First-principles data

Crystal, Symmetry, Case, Method, Remark, Result
SnGa₄S₇, Pc, "biaxial ε∥ = -2%, (001) plane", DFT (PBEsol), doubtful, me* 0.45 m_e
C₆H₅NO₃, P2₁/m, at p = 1 GPa, HSE06+D3, -, lattice parameter along the a axis 6.689 angstrom; length of lattice vector b 5.861 angstrom; lattice parameter c 7.701 angstrom; crystal density 1.661 g/cm^3; ⟨dNN⟩ 1.143 angstrom; min. C–1NN distance 1.077 angstrom
YCr₃Ni₂, P6/mmm, -, PET-OMat-S (machine-learned potential), without LO-TO splitting, highest phonon wavenumber at q = 0 (without LO–TO splitting) 281 cm⁻¹
KAgTlAlS₄, I-4, -, mBJ, -, me* 0.56 m_e